DFT results

At the r2SCAN+U level, CuGd$_{3}$O$_{6}$ (2-11) (space group P-1) shows a surface energy γ of 0.90 J m-2.
At the r2SCAN+rVV10 level, NTaTi$_{3}$ (100) (space group Pm-3m) shows a surface energy γ of 2.29 J m-2.
According to r2SCAN, PdPrSb (0001) (space group P6$_{3}$/mmc) has a surface energy γ of 1.18 J m-2.
At the PBEsol level, Ge$_{64}$Pt (0001) (space group R-3m) shows a surface energy γ of 1.03 J m-2.
At the PBEsol level, InNi$_{4}$Zr (110) (space group F-43m) (spin-unpolarized) shows a surface energy γ of 2.05 J m-2.
At the r2SCAN level, Pt$_{4}$Si$_{4}$Sr (210) (space group I422) shows a surface energy γ of 1.15 J m-2.
According to r2SCAN+rVV10, BKN$_{2}$Na$_{2}$ (110) (space group I4/mmm) has a surface energy γ of 0.81 J m-2.
At the r2SCAN+rVV10 level, Bi$_{3}$In$_{2}$K (201) (space group P-42$_{1}$m) shows a surface energy γ of 0.45 J m-2.
At the r2SCAN level, Cu$_{2}$InSSe$_{2}$ (001) (space group C2/m) shows a surface energy γ of 0.27 J m-2.
Experiment gives Mo (bcc, Im-3m) a mean surface energy of 2.2 J/m². According to r2SCAN, body-centered cubic molybdenum (110) has a surface energy γ of 3.04 J m-2.
According to r2SCAN, the (001) surface of La4Sn5Si2 (space group Pmm2) has a surface energy γ of 0.61 J m-2.
At the r2SCAN level, holmium aluminate (121) (space group Pnma) shows a surface energy γ of 1.72 J m-2.
According to r2SCAN, O$_{8}$RbV$_{3}$ (011) (space group P2$_{1}$/m) has a surface energy γ of 0.32 J m-2.
At the r2SCAN level, w-indium nitride (20-21) shows a surface energy γ of 1.76 J m-2.
At the r2SCAN level, NSiTi$_{2}$ (10-10) (space group P6$_{3}$/mmc) shows a surface energy γ of 1.63 J m-2.
At the r2SCAN+rVV10 level, the (02-21) surface of WSe7F48 (space group R-3) shows a surface energy γ of 0.12 J m-2.
At the r2SCAN level, D8m pentatungsten trisilicide (101) shows a surface energy γ of 2.32 J m-2.
At the r2SCAN level, the (110) surface of Cu2Mo3Se4 (space group P-1) shows a surface energy γ of 0.33 J m-2.
According to r2SCAN+rVV10, NbSi (101) (space group Cmcm) has a surface energy γ of 1.70 J m-2.
At the r2SCAN level, the (100) surface of ZrTiCo4 (space group F-43m) shows a surface energy γ of 2.51 J m-2.
At the r2SCAN+rVV10 level, Hf$_{2}$N$_{2}$Zr (01-18) (space group R-3m) shows a surface energy γ of 2.39 J m-2.
According to r2SCAN+rVV10, La$_{5}$Pb$_{2}$Sb (201) (space group Pbam) has a surface energy γ of 0.87 J m-2.
According to r2SCAN, FeH$_{48}$Mn$_{8}$Na$_{7}$Sr$_{8}$ (01-1) (space group P1) (remark: may be polar) has a surface energy γ of 0.40 J m-2.
At the r2SCAN level, GeS$_{3}$Sc$_{6}$ (10-1) (space group C2/m) shows a surface energy γ of 0.81 J m-2.